Calculated properties

Mg3CdZn2O6 (P3m1), N substituting for O (site 2 of 6), 16.7% N by PW91 (remark: doubtful: the moment doesn't fit the electron count, so bands are partly filled on this k-mesh) -> cell spin magnetic moment 0.780 μ_B, largest on-site spin moment 0.476 μ_B
alpha-cadmium(II) sulfate (Pmn21), silver on the cadmium site, 1 out of 4 by GGA-PBE (remark: doubtful) -> cell spin magnetic moment 0.333 μ_B, largest on-site spin moment 0.144 μ_B
monoclinic Sc5AlN6 (C2/m), carbon on the nitrogen site (next to 6 Sc), 1 out of 12 by GGA-PBE (remark: doubtful) -> cell spin magnetic moment 0.078 μ_B, largest on-site spin moment 0.028 μ_B
HfZrSi2O8 (I-4), Cl substituting for O (site 1 of 2), 1 in 16 by AM05 -> cell spin magnetic moment 1 μ_B, largest on-site spin moment 0.273 μ_B
trigonal ordered In0.75Ga0.25Se0.5S0.5 (P3m1), lead on the indium site (site 1 of 3), 8.33% Pb doping by PBE+D3(BJ) (remark: doubtful: the moment doesn't fit the electron count, so bands are partly filled on this k-mesh) -> cell spin magnetic moment 0.557 μ_B, largest on-site spin moment 0.088 μ_B
trigonal Pb2SnBr2I4 (P3m1), neutral vacant iodine site (site 2 of 4), 36-atom supercell by PBE+D3(BJ) -> cell spin magnetic moment 1.001 μ_B, largest on-site spin moment 0.110 μ_B
trigonal Mn2NiO3 (P-3m1), neutral native oxygen interstitial, 48-atom supercell by r2SCAN+rVV10 -> cell spin magnetic moment 2 μ_B, largest on-site spin moment 4.064 μ_B
cadmium(II) chloride, indium on the cadmium site in a sheet, 25% In doping by GGA-PBEsol (remark: doubtful) -> cell spin magnetic moment 0.125 μ_B, largest on-site spin moment 0.049 μ_B
rhombohedral ordered In0.5Ga0.25Al0.25P (R3m), neutral antisite phosphorus on the gallium sublattice, 32-atom supercell by GGA-PBE (remark: doubtful) -> cell spin magnetic moment 0.207 μ_B, largest on-site spin moment 0.022 μ_B
2H-WSSe, antimony on the selenium site, 1 out of 8 by PBE+D3(BJ) (remark: doubtful: the moment doesn't fit the electron count, so bands are partly filled on this k-mesh) -> cell spin magnetic moment 0.656 μ_B, largest on-site spin moment 0.067 μ_B
trigonal ScIn3Al2N6 (P3m1), oxygen on the nitrogen site (next to 3 Al and 1 In), 1 out of 24 by GGA-PBE (remark: doubtful: the moment doesn't fit the electron count, so bands are partly filled on this k-mesh) -> cell spin magnetic moment 0.546 μ_B, largest on-site spin moment 0.014 μ_B
cubic strontium monoselenide (Fm-3m), neutral vacant strontium site, 32-atom supercell by PBE0 (remark: doubtful) -> cell spin magnetic moment 2 μ_B
monoclinic ordered Hf0.5Ti0.5O2 (P21), neutral vacant titanium site, 24-atom supercell by LDA -> cell spin magnetic moment 4 μ_B, largest on-site spin moment 0.908 μ_B
Li2TaPO6 (R3), Ru substituting for P, 1 in 4 by GGA-PBEsol (remark: doubtful) -> cell spin magnetic moment 3.001 μ_B, largest on-site spin moment 1.844 μ_B
monoclinic Y2GeSiO7 (Cm), neutral vacant yttrium site, 33-atom supercell by GGA-PBE -> cell spin magnetic moment 2.999 μ_B, largest on-site spin moment 0.459 μ_B
periclase (magnesia), fluorine on the oxygen site, 1 out of 16 by GGA-PBEsol (remark: doubtful) -> cell spin magnetic moment 0.337 μ_B, largest on-site spin moment 0.006 μ_B
CuAu-ordered Ga0.5Al0.5N, magnesium on the aluminum site, 1 out of 8 by LDA (remark: doubtful) -> cell spin magnetic moment 0.343 μ_B, largest on-site spin moment 0.041 μ_B
rhombohedral Zr3Si3N8 (R3), neutral vacant nitrogen site (next to 3 Si), 28-atom supercell by GGA-PBEsol -> cell spin magnetic moment 0.945 μ_B, largest on-site spin moment 0.067 μ_B
rhombohedral ordered MgS0.25Se0.75 (R3m), neutral vacant magnesium site (site 2 of 4), 32-atom supercell by revPBE -> cell spin magnetic moment 2 μ_B, largest on-site spin moment 0.541 μ_B
orthorhombic ordered Hf0.25Zr0.5Ti0.25O2 (Cmm2), neutral vacant oxygen site (site 2 of 4), 24-atom supercell by GGA-PBE -> cell spin magnetic moment 0.000 μ_B, largest on-site spin moment 0.000 μ_B
hexagonal ordered W0.5Mo0.5S1.5Te0.5 (P-6m2), antimony on the sulfur site (site 1 of 3), 1 out of 18 by PBE+D3(BJ) (remark: doubtful) -> cell spin magnetic moment 0.464 μ_B, largest on-site spin moment 0.062 μ_B
AsI3, Cd substituting for As in a sheet, 1 in 8 by HSE06 (remark: doubtful) -> cell spin magnetic moment 1 μ_B
Na2Mn2AsSb (P4mm), Pb substituting for Na (9-fold site), 1 in 8 by GGA-PBEsol (remark: doubtful) -> cell spin magnetic moment 0.002 μ_B, largest on-site spin moment 3.426 μ_B
alpha-Si3N4 (P31c), Ga substituting for Si (site 2 of 2), 1 in 12 by WC (remark: doubtful) -> cell spin magnetic moment 0.477 μ_B, largest on-site spin moment 0.072 μ_B